Computed values

- SrCu2InSn (space group P4/nmm): r²SCAN volume 22.2 Å³ per atom
- BaCu (space group P6_3/mmc): r²SCAN volume 35.9 Å³ per atom